First-principles data

We ran HSE06@PBE on Hf₂SrPbO₆ (Amm2) and found that its calculated min. direct gap is 5.009 eV.